{"compound": "the product complex of the gas-phase ligand exchange MoBr4 + AlI3 → MoBr3I + AlBrI2", "system": "triplet", "method": "ωB97X-D3(BJ)", "Mo–Br distance (bond broken in the reaction) [Å]": 2.68, "Mo–Br Mayer BO (bond cleaved in the reaction)": 0.57, "Al–I distance (bond broken in the reaction) [Å]": 4.46, "Al–I Mayer BO (bond cleaved in the reaction)": 0.00, "Mo-I internuclear distance for the bond formed in going from reactants to products [Å]": 2.52, "Mo-I Mayer bond order (bond formed by the reaction)": 1.39}
{"compound": "gas-phase reaction between MoBr4 and SiCl2 yielding the insertion product Mo(SiBrCl2)Br3", "method": "ωB97X-D3(BJ)", "Mo–Br distance in the product (broken bond) [Å]": 3.79, "residual Mo···Br Mayer bond order in the product after cleavage of that bond": 0.06, "length of the newly formed Mo–Si bond in the product [Å]": 2.43, "Mayer bond index for the Mo-Si bond formed in the product": 1.02, "length of the newly formed Si–Br bond in the product [Å]": 2.20, "Mayer bond index for the Si-Br bond formed in the product": 1.18}